Computed values

crystal, symmetry, system, method, remark, result
pristine Ta(110), -, "Si atom (bonded to 3 C and Cl) of intact adsorbed SiMe3Cl, adsorbed at a surface density of 0.81 × 10¹⁴ per cm²", r2SCAN on r2SCAN+rVV10 geometries, "at best metastable, as a reacted form is lower; a charge-transfer final state, so the main line may lie higher", "Bader charge of Si with the core hole (hole charge included) 1.60 e; number of electrons gained by the adsorbate on core-hole formation from Bader analysis, which overestimates the charge transfer 0.89"
"dimerized Si(100) (2×1) fully covered by OH/H pairs, one per dimer, with the OH groups in line along one side of the row", -, "surface Si atom (bonded to O and 2 Si, and to O of the adsorbate; 1.5 Å below the adsorbate-free surface's top heavy atom) beside reacted SO2 (inserted into a surface Si-Si bond), adsorbed at a surface density of 0.85 × 10¹⁴ per cm²", r2SCAN on r2SCAN+rVV10 geometries, "the surface is metastable, as it has a lower form; other products may be lower", Si Bader charge (ground state) 1.53 e; Bader charge of Si with the core hole (hole charge included) 0.81 e
hafnium orthosilicate (HfSiO4), No. 141, "(Ti_Hf–V_O) defect complex, charge 0, atom: Si with 3 O at 1.65 to 1.68 Å, 1.4 Å from the defect", DFT-r2SCAN, the vacancy's electrons may be shared out unevenly, net Bader charge on Si in the ground state 2.03 e; Si Bader charge variation ΔQ with respect to the perfect lattice -1.16 e
"hydroxylated wurtzite ZnO(0001), with 5.6 bridging OH per nm²", -, "Si atom (in H8NSi3; bonded to 2 H and N, and to O of the surface; Si-N 1.76 Å, Si-surface O 1.69 Å) of reacted trisilylamine (split into H8NSi3 (on O and Zn) and H (on Zn)), coverage 0.92 per nm²", r2SCAN on r2SCAN+rVV10 geometries, the slab has an unscreened polarization field; other products may be lower, "Si Bader charge (ground state) 2.87 e; Bader charge of Si with the core hole (hole charge included) 2.35 e; number of electrons gained by the adsorbate on core-hole formation from Bader analysis, which overestimates the charge transfer 0.35"
(101) face of alpha-cristobalite SiO2 carrying 4.9 hydroxyls per square nanometre as single silanols, -, "Si atom (in C6H18BiClSbSi2; bonded to 3 C and Sb; one of 2 alike) of the adsorbed product of the step O-BiCl2* + Sb(SiMe3)3 → O-BiCl(Sb(SiMe3)2)* + SiMe3Cl (earlier: BiCl3 binds at O-H and loses Cl as HCl), adsorbed at a surface density of 0.61 × 10¹⁴ per cm²", r2SCAN on r2SCAN+rVV10 geometries, "the product may have lower forms; less sure, as electrons probably drifted into a level that the hole pulls down", "Bader charge of Si with the core hole (hole charge included) 1.28 e; number of electrons gained by the adsorbate on core-hole formation from Bader analysis, which overestimates the charge transfer 0.09"
4H-silicon carbide, -, "(S_C–V_C) defect complex, 4H, q = +2, sites: C (4 Si at 1.89 Å) and C (4 Si at 1.88–1.90 Å)", DFT-r2SCAN, -, mean Bader charge per atom for 2 Si atoms lying 3.3 Å from the defect center 2.71 e; mean Bader charge per atom for 2 C atoms lying 3.3 Å from the defect center -2.65 e; net Bader charge of one carbon atom located 4.0 Å from the centre of the defect -2.71 e; net Bader charge of one carbon atom located 4.4 Å from the centre of the defect -2.65 e
"Si0.5Ge0.5(100)-(2×1), with one Cl on each dimer atom", -, "surface Si atom (bonded to Cl and 2 Ge, and to O of the adsorbate; 1.7 Å below the adsorbate-free surface's top heavy atom) beside reacted N2O (split into N2 (with no bond to the surface) and O (on Si)), coverage 0.82 per nm²", r2SCAN on r2SCAN+rVV10 geometries, one random arrangement of the alloy; other products may be lower, Si Bader charge (ground state) 1.80 e; Bader charge of Si with the core hole (hole charge included) 1.20 e
bare h-La2O3(0001), -, "Si atom (in C3H9Si; bonded to 3 C, and to O of the surface) of reacted SiMe3Cl (split into C3H9Si (on O) and Cl (on La)), adsorbed at a surface density of 0.83 × 10¹⁴ per cm²", r2SCAN on r2SCAN+rVV10 geometries, other products may be lower, Si Bader charge (ground state) 2.90 e
clean (-111) face of HfO2 in the monoclinic phase, -, "Si atom (bonded to H and 3 N, and to O of the surface) of intact adsorbed SiH(NMe2)3, adsorbed at a surface density of 0.76 × 10¹⁴ per cm²", r2SCAN on r2SCAN+rVV10 geometries, -, "Si Bader charge (ground state) 3.02 e; Bader charge of Si with the core hole (hole charge included) 2.70 e; number of electrons gained by the adsorbate on core-hole formation from Bader analysis, which overestimates the charge transfer 0.31"
monoclinic ZrO2, P21/c, "Hf on Zr's site next to Si on Zr's site, charge 0, atom: Si with 4 O at 1.64 to 1.71 Å, part of the defect", DFT-r2SCAN, -, net Bader charge on Si in the ground state 3.15 e
molybdenum phosphide (MoP), No. 187, diffusion of interstitial Si, DFT-r2SCAN, -, silicon Bader net charge in the minimum-energy state 1.16 e; μ(Si) in the lowest-energy state 0 Bohr magnetons; relaxation volume in the lowest-energy state 14.0 Å^3; shortest Si–P interatomic distance in the most stable configuration 2.14 Å; shortest Si–Mo interatomic distance in the most stable configuration 2.48 Å
CuAu-I ordered In0.5Ga0.5As, No. 115, "(Si_In–H_i) defect complex, In and Ga in alternate (001) planes (the real alloy is mostly random), charge 0, atom: Si with 1 H at 1.52 Å and 4 As at 2.39 to 2.91 Å, part of the defect", DFT-r2SCAN, -, net Bader charge on Si in the ground state 1.50 e
Nb4N3, I4/mmm, "Si migration by the vacancy mechanism, on Nb's site, paired with a vacancy of Nb", DFT-r2SCAN, -, silicon Bader net charge in the minimum-energy state 0.48 e; μ(Si) in the lowest-energy state 0 Bohr magnetons; relaxation volume in the lowest-energy state -3.6 Å^3; shortest Si–N interatomic distance in the most stable configuration 1.82 Å
pristine MgO(100), -, "Si atom (in Cl3Si; bonded to 3 Cl, and to O of the surface) of the adsorbed product of the step Si2Cl6 → SiCl3* + SiCl3* (SiCl3 = trichlorosilyl), adsorbed at a surface density of 0.71 × 10¹⁴ per cm²", r2SCAN on r2SCAN+rVV10 geometries, the product may have lower forms, "Si Bader charge (ground state) 2.97 e; Bader charge of Si with the core hole (hole charge included) 2.56 e; number of electrons gained by the adsorbate on core-hole formation from Bader analysis, which overestimates the charge transfer 0.30"
distorted form of the adsorbate-free c-TaN(100) surface, -, "Si atom (bonded to 3 Cl, and to N of the surface) of intact adsorbed Si2Cl6, adsorbed at a surface density of 0.65 × 10¹⁴ per cm²", r2SCAN on r2SCAN+rVV10 geometries, "the thin slab distorts; the surface is metastable, as it has a lower form; partly dissociated, with a bond stretched by over 18%", "Si Bader charge (ground state) 1.43 e; Bader charge of Si with the core hole (hole charge included) 1.05 e; number of electrons gained by the adsorbate on core-hole formation from Bader analysis, which overestimates the charge transfer 1.07"
"bare, unpassivated (001) surface of the C54 polymorph of TiSi2", -, "surface Si atom (bonded to Si and 4 Ti, and to Ta of the adsorbate; level with the adsorbate-free surface's top heavy atom) beside intact adsorbed Ta(NtBu)(NEt2)3, adsorbed at a surface density of 0.64 × 10¹⁴ per cm²", r2SCAN on r2SCAN+rVV10 geometries, "the thin slab distorts; the surface is metastable, as it has a lower form; partly dissociated, with a bond stretched by over 18%; at best metastable, as a reacted form is lower; a bond of the surface opens", Si Bader charge (ground state) -0.74 e; Bader charge of Si with the core hole (hole charge included) -1.21 e